clean Si-Co-Si trilayer-terminated CoSi2(111), surface Si atom (bonded to 4 Co and 2 Si, and to O of the adsorbate; 3.1 Å below the adsorbate-free surface's top heavy atom) beside reacted O3 (split into 2 × O (on Si) and O (on Co and Si)), adsorbed at an areal density of 0.91/nm²
functional: PBEsol ΔSCF on r2SCAN+rVV10 geometries
remark: its lab check passed, but had no case like this; other products may be lower
Si 2p3/2 BE (vs. E_F, one-point calibration to experiment): 100.18 eV
Si 2p3/2 core-level shift with respect to the substrate line: 0.60 eV

trimethylsilylated α-cristobalite SiO2(101) (2.4 OSiMe3/nm², 2.4 OH/nm²), surface Si atom (bonded to O and 2 C, and to N of the adsorbate; 1.2 Å below the adsorbate-free surface's top heavy atom) beside reacted Sn(NMe2)4 (split into C4H12N2Sn (with no bond to the surface), C2H6N (on Si) and C3H9N (with CH3 from the slab, with no bond to the surface)), adsorbed at an areal density of 0.61/nm²
functional: PBEsol ΔSCF on r2SCAN+rVV10 geometries
remark: its lab check passed, but had no case like this; one of several forms of this termination; other products may be lower
E_B(Si 2p3/2) (adsorbate-free surface E_vac = 0, calibrated to one experimental line): 105.57 eV
Si 2p3/2 core-level shift with respect to the substrate line: -2.01 eV

H-covered Si(100)-p(2×1) with all dimers doubly occupied (one H per dimer Si), surface Si atom (bonded to H and Si, and to 2 O of the adsorbate; 1.2 Å above the adsorbate-free surface's top heavy atom) beside reacted RuO4 (split into O2Ru (on Si) and 2 × O (on Si)), adsorbed at an areal density of 0.85/nm²
functional: PBEsol ΔSCF on r2SCAN+rVV10 geometries
remark: its lab check passed, but had no case like this; other products may be lower
E_B(Si 2p3/2) (adsorbate-free surface E_vac = 0, calibrated to one experimental line): 105.61 eV
Si 2p3/2 core-level shift with respect to the substrate line: 1.62 eV

pristine (010) facet of Pnma NiSi (smallest lattice constant b), Si atom (in C3H9Si; bonded to 3 C, and to Si of the surface) of reacted SiMe3Cl (split into C3H9Si (on Si) and Cl (on Si)), adsorbed at an areal density of 0.89/nm²
functional: r2SCAN ΔSCF on r2SCAN+rVV10 geometries
remark: its lab check passed, but had no case like this; the thin slab distorts; the surface is metastable, as it has a lower form; other products may be lower
Si 2p3/2 BE (vs. E_F, one-point calibration to experiment): 99.43 eV
Si 2p3/2 core-level shift with respect to the substrate line: -0.14 eV
initial-state component of the Si 2p3/2 binding energy shift with respect to the substrate line: -1.22 eV
final-state contribution to the Si 2p3/2 core-level shift relative to the substrate peak: 1.08 eV

bare β-Si3N4(0001), surface Si atom (bonded to 3 N, and to O of the adsorbate; 0.2 Å below the adsorbate-free surface's top heavy atom) beside reacted O3 (split into O (on Si) and O2 (on N and Si)), coverage 0.67 per nm²
functional: r2SCAN ΔSCF on r2SCAN+rVV10 geometries
remark: its lab check passed, but had no case like this; the surface is metastable, as it has a lower form; other products may be lower
E_B(Si 2p3/2) (adsorbate-free surface E_vac = 0, calibrated to one experimental line): 106.42 eV
Si 2p3/2 core-level shift with respect to the substrate line: -0.39 eV
initial-state component of the Si 2p3/2 binding energy shift with respect to the substrate line: -0.46 eV
final-state contribution to the Si 2p3/2 core-level shift relative to the substrate peak: 0.07 eV

adsorbate-free Mo (110) facet, Si atom (in SiH3; bonded to 3 H, and to 3 Mo of the surface) of the adsorbed product of the step SiH4 → SiH3* + H*, adsorbed at an areal density of 0.89/nm²
functional: r2SCAN ΔSCF on r2SCAN+rVV10 geometries
remark: its lab check passed, but had no case like this; the product may have lower forms
Si 2p3/2 BE (vs. E_F, one-point calibration to experiment): 99.69 eV